compound & system & functional & calculated VBM–CBM gap [eV] \\
\hline
Fe8N & (101) film, about 8 Å thick, with Mn for the outermost Fe & HSE06 & 0.00 \\